DFT results

HSE run on Sr8SnPbO12 (R-3) (remark: doubtful: it includes the strain energy of another functional's geometry) finished: energy of mixing from Sr4SnO6 and Sr4PbO6 in the R-3c structure = 0.534 meV/atom